Computed values

## ordered Ta<sub>0.5</sub>Nb<sub>0.5</sub>VN<sub>2</sub> (space group P-6m2, #187), C-on-N substitution (next to 3 Ta and 3 V), 1 in 16
r²SCAN results
density of states within about 0.4 eV of the Fermi energy: 0.323 states/eV per atom

## 1T-NbSe<sub>2</sub> (space group P-3m1, #164)
LDA results
density of states within about 0.4 eV of the Fermi energy: 0.543 states/eV per atom

## MnPdO4 (space group P21/c), neutral Pd vacancy, 36-atom cell, from the pure elements
GGA-PBEsol results
remark: doubtful: it relaxed to a cell whose proportions differ from the given one's by over 8%
energy of formation: 3.36 eV

## ordered Ga<sub>0.875</sub>Al<sub>0.125</sub>P<sub>0.5</sub>As<sub>0.5</sub> (space group R3m, #160), neutral vacancy on the As sublattice (site 3 of 4), 48-atom cell
HSE06 results
calculated E<sub>LUMO</sub> − E<sub>HOMO</sub>: 0.000 eV
largest single-site spin moment (m<sub>max</sub>): 0.123 μB